Computed values

Within HSE06, Fe$_2$Pt$_3$Ni$_2$ [#12] (remark: doubtful) is found to have a formation energy of -0.36 eV per atom.
Within HSE06+D3(BJ), W$_3$SSe$_5$ [#8] (remark: doubtful: it includes the strain energy of another functional's geometry) is found to have a formation energy of -0.67 eV per atom.
Sc$_5$In$_2$N$_7$ [#12] (C2/m ordering, 38% unlike pairs) was studied in vdW-DF-cx, where its formation energy equals -1.73 eV per atom.
Within PBEsol, SmSeF [#129] is found to have a formation energy of -2.71 eV per atom.
Ca2Hf2ZrO8 [C2/m] was studied in PBEsol, where its formation energy equals -3.47 eV per atom.
Within HSE06, Na$_2$Ga$_2$GeSn [#187] is found to have a formation energy of -0.03 eV per atom.
FePt$_6$Au [#139] was studied in BEEF-vdW (remark: doubtful: it includes the strain energy of another functional's geometry), where its formation energy equals 0.01 eV per atom.
ZnMgSe2 [Cm] (Cm order) was studied in r2SCAN, where its formation energy equals -1.14 eV per atom.